Calculated properties

| Crystal | System | Method | Remark | Result |
|---|---|---|---|---|
| 4H-SiC | As dopant on a Si site paired with a Sc dopant on a Si site (As_Si–Sc_Si), 4H polytype, charge +1, spin 1/2, on the hexagonal site of Si and the quasi-cubic site of Si, about Cs symmetry, nucleus: Si with 4 C at 1.86 to 1.88 Å, 1.86 Å from the atom with the most spin, mean of 2 alike | PBEsol on HSE06 geometries | - | net spin within the atom's Voronoi cell 0.006 electrons |
| adsorbate-free Nb(110) | Cl atom (bonded to 3 Nb of the surface) of the adsorbed product of the step MoCl5 → MoCl4* + Cl*, surface concentration Γ = 0.81 nm⁻² | r2SCAN ΔSCF on r2SCAN+rVV10 geometries | its lab check passed, but had no case like this; the product may have lower forms | Cl 2p3/2 BE (vs. E_F, one-point calibration to experiment) 199.55 eV |
| parallel-plate capacitor of wurtzite-type Zn0.67Mg0.33O(0001) with both Ta(110) plates grounded | 8 cation planes thick, ordered alloy with zigzag chains of the rarer cation, bcc Ta strained to fit the film, single domain, planes counted from the interface that the polarization points away from | r2SCAN+rVV10 | not checked against measurements; an interface reacted | mean QTAIM charge of the cations in cation plane 1 0.87 e; mean QTAIM charge of the cations in cation plane 2 1.40 e; mean QTAIM charge of the cations in cation plane 3 1.40 e; mean QTAIM charge of the cations in cation plane 4 1.41 e; mean QTAIM charge of the cations in cation plane 5 1.41 e; mean QTAIM charge of the cations in cation plane 6 1.40 e |
| α-Al2O3(0001), initially bare, with O replaced by 2 F at 7.3 per nm² | recoil ejection of AlF from the surface, kick away from the surface along its normal, on AlF as a whole, 1 Al-O and 2 Al-F anchoring bonds, Al 0.88 Å below the topmost atom, 1.37 nm² cell, 0 K | r2SCAN+rVV10 on r2SCAN geometries | not checked against measurements | energy cost of removing a neutral AlF group with both fragment and surface held rigid 12.19 eV |
| otherwise uncovered (110) surface of InSb | reaction H2(g) + CH3* → H* + CH4(g) (exchange with a surface group; the molecule's H atom bonds to the surface group's C atom, and the rest of the molecule stays on the surface) at a surface In atom, adjacent Sb-H group, surface supercell of 1.80 nm² | HSE06-D3(BJ)//r2SCAN+rVV10 | not checked against measurements | binding energy before reaction (negative if bound) -0.11 eV; reaction energy from separated reactants to separated products -0.12 eV; pre-desorption reaction energy, from separated reactants to adsorbed products -0.38 eV; desorption energy of the gaseous product 0.25 eV |
| amorphous indium gallium oxide with an atomic In:Ga ratio of 2:1 | O atom (neighbours Ga at 1.81 Å (which has 4 O), Ga at 1.90 Å (4 O), In at 2.13 Å (6 O); 3.4 Å from the defect) at an O vacancy (charge 0; the missing O was bonded to 1 In and 2 Ga; nearest metals In at 1.5 Å, Ga at 1.9 Å, In at 3.2 Å, Ga at 3.2 Å and Ga at 3.4 Å), broadening of 1 eV, energy axis shifted so the ZnO peak matches experiment | r2SCAN with a full core hole | such values missed their lab check; a learned potential made the glass; includes a lasting rearrangement of the glass | onset energy of the oxygen K-edge NEXAFS spectrum at the 0.25 Mb level 532.77 eV; centre of gravity of the oxygen K-edge X-ray absorption spectrum over 528–548 eV 538.65 eV; O K-edge XANES peak energy (peak 1 of 2) 534.7 eV; O K-edge NEXAFS peak energy (2nd peak out of 2) 537.0 eV |
| amorphous mixed oxide of indium, gallium and zinc in the atomic proportions 3:1:1 | O atom (bonded to 1 In and 2 Zn; 3.94 Å from the defect) at interstitial H (charge -1; as H on metal; nearest metals Zn at 1.6 Å, In at 2.3 Å, In at 2.6 Å, Zn at 3.7 Å and Ga at 3.7 Å) | HSE06 on r2SCAN geometries | such values missed their lab check; a learned potential made the glass; usually not the lowest form at this charge; includes a lasting rearrangement of the glass | C_Q (e²qQ/h) of ¹⁷O 4.58 MHz |
| rutile TiO2 with 3 Sb for Ti and 1 Li for Ti in 16 formula units | lowest arrangement found, stress-free, space group C2, the ideal rutile cell's axes a ≤ b, single domain at 0 K and fixed strain | DFT (PBEsol) | the same calculation in r2SCAN+rVV10 missed its lab check; the rutile cell can't hold a distortion that may lower it; its symmetry isn't settled; undoped rutile TiO2 comes out much too soft | ε_r along b between E = −1 and +1 MV/cm 117; field-induced polarization along b at 1 MV/cm 10.27 μC/cm2; ESD at 1 MV/cm along b 3.43 J/cm³ |